With DFT-r2SCAN, we obtain for PdPtAg (P3m1) a hyperbolic spectral bandwidth Δ(ħω) of 0.00 eV and a mean imaginary dielectric constant ε₂ due to interband transitions at wavelengths of 800 to 2500 nm of 41.
Calculations on Cs2Li4BiAs (Pmm2) with r2SCAN+rVV10 yield an energy above the convex hull of 39 meV per atom, a cohesive energy of the solid of 2.36 eV/atom, a density ρ of 4.04 g/cm³ and an E_form (SOC) of -0.650 eV/atom.
With r2SCAN+U, we obtain for NaNpO4H2 (No. 19) a first-neighbor distance r(O–H) of 0.97 angstrom, a first-neighbor distance r(Np–O) of 1.87 angstrom and a first-neighbor distance r(Na–O) of 2.32 angstrom.
With DFT-r2SCAN, we obtain for ZnRh2Mo (No. 123) an interband part of Im ε(ω) at a photon energy of 0.5 eV of 42, an interband part of Im ε(ω) at a photon energy of 0.75 eV of 37, an interband part of Im ε(ω) at a photon energy of 1 eV of 31, an interband part of Im ε(ω) at a photon energy of 1.25 eV of 36, an interband part of Im ε(ω) at a photon energy of 1.5 eV of 37 and an interband part of Im ε(ω) at a photon energy of 2 eV of 28.
Calculations on AgVZr2N (No. 123) with DFT-r2SCAN yield an interband part of Im ε(ω) at a photon energy of 0.5 eV of 18, an interband part of Im ε(ω) at a photon energy of 0.75 eV of 37, an interband part of Im ε(ω) at a photon energy of 1 eV of 29, an interband part of Im ε(ω) at a photon energy of 1.25 eV of 20, an interband part of Im ε(ω) at a photon energy of 1.5 eV of 19 and an interband part of Im ε(ω) at a photon energy of 2 eV of 21.
Calculations on ZrHf2N4 (No. 63) with DFT-r2SCAN yield a c-axis hole effective mass of 0.39 m_e, a m_h* along b of 2.1 m_e and a hole mass along the a-axis of 3.9 m_e.
Calculations on AlGaRh4Ni2 (No. 123) with DFT-r2SCAN yield an optical dielectric constant (real part, 633 nm) of 0.45 and an imaginary part of the dielectric function at 633 nm of 36.
Calculations on InPa2Sb3 (No. 115) with r2SCAN+rVV10 yield a mean Bader charge on protactinium atoms of 1.51 e, a mean Bader charge on indium atoms of -0.10 e and a mean Bader charge on antimony atoms of -0.97 e.
With DFT-r2SCAN, we obtain for Al4Cu2Fe (No. 139) an elastic stiffness constant C11 of 236 GPa, an elastic stiffness constant C12 of 27.6 GPa, an elastic stiffness constant C13 of 83.5 GPa, an elastic stiffness constant C33 of 220 GPa, an elastic stiffness constant C44 of 90.4 GPa and an elastic stiffness constant C66 of 46.3 GPa.
Calculations on C9H13ClN2O5 (No. 2) with r2SCAN+rVV10 yield a zz component of the Cl electric-field-gradient tensor in its principal axis system of 0.39 ×10²¹ V/m², an electric field gradient asymmetry η at the chlorine nucleus of 0.96, a magnitude of e²qQ/h at the Cl site of 0.775 MHz and a highest pure quadrupole resonance frequency of chlorine of 0.444 MHz.
Calculations on La6PTe5 (No. 12) with r2SCAN+rVV10 yield an average volume per atom of 32.7 Å^3/atom.
With DFT-r2SCAN, we obtain for Ga5ZnO8 (No. 216) a mean imaginary dielectric constant ε₂ due to interband transitions at wavelengths of 800 to 2500 nm of 1.8.
With DFT-r2SCAN, we obtain for Co2NbB4 (No. 71) an elastic stiffness constant C11 of 581 GPa, an elastic stiffness constant C12 of 170 GPa, an elastic stiffness constant C13 of 154 GPa, an elastic stiffness constant C22 of 529 GPa, an elastic stiffness constant C23 of 167 GPa and an elastic stiffness constant C33 of 654 GPa.
With r2SCAN+rVV10, we obtain for C34H28Cl4Cu2N2O8 (No. 2) an energy above the convex hull of 253 meV per atom, a cohesive energy of the solid of 5.03 eV/atom and a density ρ of 1.71 g/cm³.
Calculations on Pd2IrTe2 (Ibam) with DFT-r2SCAN yield a N_4d(E_F) of Pd in states/(eV·Pd atom) of 0.24, a N_5d(E_F) of Ir in states/(eV·Ir atom) of 0.35, a N_5s(E_F) of Te in states/(eV·Te atom) of 0.018 and a N_5p(E_F) of Te in states/(eV·Te atom) of 0.26.
With DFT-HSE06, we obtain for VLaS3 (No. 62) a theoretical band gap E_g of 0.99 eV.